GeLuTi [I4/mmm, no. 139], spin-paired calculation; r2SCAN; crystal density 8.22 g/cm^3; cohesive energy 5.02 eV atom⁻¹; DOS(EF) 1.155 per eV per atom
caesium silver antimony chloride double perovskite; r2SCAN; crystal density 3.83 g/cm^3; signed distance to the hull of all other phases (positive above) -11 meV atom⁻¹; cohesive energy 2.98 eV atom⁻¹
AgCl₄Cs₂ [I4/mmm, no. 139]; r2SCAN+rVV10; crystal density 3.90 g/cm^3; signed distance to the hull of all other phases (positive above) 23 meV atom⁻¹; cohesive energy 3.08 eV atom⁻¹; DOS(EF) 0.40 per eV per atom
Co₄Fe [Pnma, no. 62]; PBE; crystal density 8.77 g/cm^3; signed distance to the hull of all other phases (positive above) 60 meV atom⁻¹; cohesive energy 4.97 eV atom⁻¹; DOS(EF) 1.06 per eV per atom
KLaNb₂O₇ [Amm2, no. 38]; r2SCAN; crystal density 4.73 g/cm^3; signed distance to the hull of all other phases (positive above) 46 meV atom⁻¹; cohesive energy 6.50 eV atom⁻¹
hexagonal Bi₂Ge₂Te₅; r2SCAN+D4; crystal density 7.08 g/cm^3; signed distance to the hull of all other phases (positive above) 20 meV atom⁻¹ [measured: density = 7.17 g/cm³ (trigonal, 293 K, from X-ray cell)]
MgPd₂Y [Fm3̄m, no. 225]; r2SCAN; crystal density 7.14 g/cm^3; signed distance to the hull of all other phases (positive above) 28 meV atom⁻¹; cohesive energy 4.30 eV atom⁻¹; DOS(EF) 0.48 per eV per atom
CsFe₂NaS₄ [P2₁, no. 4]; r2SCAN; crystal density 3.24 g/cm^3; signed distance to the hull of all other phases (positive above) 52 meV atom⁻¹; cohesive energy 3.81 eV atom⁻¹
BaCoIO6 [P-31c]; r2SCAN+U; crystal density 5.39 g/cm^3; signed distance to the hull of all other phases (positive above) -56 meV atom⁻¹
CoO₆TiY₂ [P2₁/c, no. 14]; r2SCAN+U; crystal density 5.55 g/cm^3
Al₂O₈PV [P222₁, no. 17]; r2SCAN+U; crystal density 2.25 g/cm^3; signed distance to the hull of all other phases (positive above) 34 meV atom⁻¹
Fe₂LiO₆Sb [Fdd2, no. 43]; r2SCAN+U; crystal density 5.11 g/cm^3; signed distance to the hull of all other phases (positive above) 115 meV atom⁻¹
LaRhSn₂ [Cmcm, no. 63]; PBE; crystal density 8.29 g/cm^3; signed distance to the hull of all other phases (positive above) 14 meV atom⁻¹; cohesive energy 4.83 eV atom⁻¹; DOS(EF) 0.40 per eV per atom
Fe₂O₄Rb [P6₃22, no. 182]; r2SCAN+U; crystal density 3.59 g/cm^3; signed distance to the hull of all other phases (positive above) 117 meV atom⁻¹
LiBeP [P4/nmm]; r2SCAN; crystal density 1.99 g/cm^3; signed distance to the hull of all other phases (positive above) -125 meV atom⁻¹; cohesive energy 3.59 eV atom⁻¹ [measured: density = 1.98 g/cm³ (anti-PbFCl type)]
AgAsF₆I₂ [P2/m, no. 10]; PBEsol; crystal density 4.32 g/cm^3; DOS(EF) 0.21 per eV per atom
F₃FeNiO [C2/m, no. 12]; r2SCAN+rVV10; crystal density 4.76 g/cm^3; cohesive energy 4.73 eV atom⁻¹
Li2O [Fm-3m]; PBE; crystal density 2.00 g/cm^3; signed distance to the hull of all other phases (positive above) -901 meV atom⁻¹; cohesive energy 3.95 eV atom⁻¹ [measured: density = 2.013 g/cm³ (given as specific gravity), cohesive energy = 279.7 kcal/mol (experimental atomization energy per formula unit)]
Zn₂CoSe₃·8H₂O [P2₁, no. 4]; r2SCAN+rVV10; crystal density 2.68 g/cm^3; signed distance to the hull of all other phases (positive above) 24 meV atom⁻¹; cohesive energy 3.51 eV atom⁻¹
LiCuO2 [R-3m]; r2SCAN; crystal density 4.97 g/cm^3; signed distance to the hull of all other phases (positive above) 20 meV atom⁻¹; cohesive energy 4.05 eV atom⁻¹
CsPb₂Pd₃Tl₃ [P3̄m1, no. 164]; r2SCAN; crystal density 9.19 g/cm^3; signed distance to the hull of all other phases (positive above) 35 meV atom⁻¹; cohesive energy 3.00 eV atom⁻¹; DOS(EF) 0.77 per eV per atom
Li7Rh [Fmm2]; r2SCAN; crystal density 1.95 g/cm^3; cohesive energy 2.06 eV atom⁻¹; DOS(EF) 0.377 per eV per atom
Mg₂O₆RuSc [P1̄, no. 2]; r2SCAN; crystal density 4.45 g/cm^3; signed distance to the hull of all other phases (positive above) 27 meV atom⁻¹; cohesive energy 5.60 eV atom⁻¹
CsNp₂O₇ [Pc, no. 7]; r2SCAN; crystal density 6.51 g/cm^3; signed distance to the hull of all other phases (positive above) 18 meV atom⁻¹; cohesive energy 5.65 eV atom⁻¹